Simulation summary

formula	space group	system	method	remark	formation energy [eV/atom]	experimental value
Mg3Ti2Ru	P4/mmm, tetragonal	-	HSE06	doubtful: it includes the strain energy of another functional's geometry	-0.2	-
Ru2Pt3	R-3m, rhombohedral	-	HSE06	-	0.0	-
Ni2Ge	P-62m, hexagonal	-	r²SCAN-L	doubtful: it includes the strain energy of another functional's geometry	-0.2	Ni2Ge (Pnma): formation enthalpy = -110.1 kJ/mol
Ba6SnGeO2	Fm-3m, cubic	-	r2SCAN	-	-1.6	-
Mg3BN3	P4/mmm, tetragonal	initial structure: P4/mmm	PET-OMat-S (machine-learned potential)	-	-0.9	-
Ti4GaIn	P-6m2, hexagonal	-	PET-MAD-S 1.6 (machine-learned potential)	-	-0.3	-
LaAuS3	P2_1/m, monoclinic	-	r2SCAN	-	-1.3	-
HfMnCu3Zn	R3m	-	r2SCAN	not the ground state	-0.1	-